We ran r2SCAN+rVV10 on P4/nmm SnO(001) on top of F-43m SiC(100) and found that its d_min (film–substrate) is 2.01 Å.

We ran r2SCAN+rVV10 on Pm-3m VRh3(100) on I-42d MgGeAs2(001) and found that its d_min (film–substrate) is 2.45 Å and its dipole-induced potential shift at the interface is 0.46 eV.

When I4_1/amd Sn(100) on top of Ia-3 Gd2O3(110) is calculated with r2SCAN+rVV10, the d_min (film–substrate) is 2.14 Å and the dipole-induced potential shift at the interface is 1.71 eV.

When Fm-3m LaS(100) on Imm2 SrSi6N8(100) is calculated with r2SCAN+rVV10, the d_min (film–substrate) is 2.26 Å and the dipole-induced potential shift at the interface is -2.58 eV.

We ran r2SCAN+rVV10 on Pm-3m SmRh(110) on Fd-3m Gd2Ti2O7(110) and found that its d_min (film–substrate) is 2.25 Å and its dipole-induced potential shift at the interface is 0.35 eV.

We ran r2SCAN+rVV10 on P4/mmm TaRu(101) on Fm-3m ZrO2(111) and found that its d_min (film–substrate) is 1.98 Å and its dipole-induced potential shift at the interface is 0.49 eV.

We ran r2SCAN+rVV10 on Fm-3m Ir(111) on top of P3_121 Se(10-10) and found that its d_min (film–substrate) is 2.39 Å and its dipole-induced potential shift at the interface is 0.58 eV.

When Pm-3m ScAl3(111) on top of P3_121 GaAsO4(0001) is calculated with r2SCAN+rVV10, the d_min (film–substrate) is 1.84 Å and the dipole-induced potential shift at the interface is -0.68 eV.

We ran r2SCAN+rVV10 on P6_3/mmc Tm(0001) on top of Imm2 SrSi6N8(010) and found that its d_min (film–substrate) is 2.16 Å and its dipole-induced potential shift at the interface is -0.92 eV.

We ran r2SCAN+rVV10 on Fm-3m TaC(100) on top of F-43m ZnS(110) and found that its d_min (film–substrate) is 2.26 Å and its dipole-induced potential shift at the interface is -1.08 eV.

We ran r2SCAN+rVV10 on P2_1/m ZrTe3(001) on top of R-3m KDyS2(10-14) and found that its d_min (film–substrate) is 3.44 Å and its dipole-induced potential shift at the interface is 0.07 eV.

When I4/mmm MoSi2(001) on P41212 SiO2(001) is calculated with r2SCAN+rVV10, the d_min (film–substrate) is 1.66 Å.

We ran r2SCAN+rVV10 on P6_3/mcm Ti5Si3(10-10) on top of P2_1 HfZrO4(001) [ferroelectric hafnia (100)] and found that its d_min (film–substrate) is 2.05 Å and its dipole-induced potential shift at the interface is -0.71 eV.

We ran r2SCAN+rVV10 on Pnma PtSi(101) on C2/c VS4(11-1) and found that its d_min (film–substrate) is 2.33 Å and its dipole-induced potential shift at the interface is 0.69 eV.

When P4/mcc NbTe4(100) on top of I-42m Zr3GeO8(101) is calculated with r2SCAN+rVV10, the d_min (film–substrate) is 2.96 Å and the dipole-induced potential shift at the interface is -0.34 eV.

When P6_3/mmc Hf(0001) on top of Pnma SrV2O6(001) is calculated with r2SCAN+rVV10, the d_min (film–substrate) is 1.98 Å and the dipole-induced potential shift at the interface is 0.08 eV.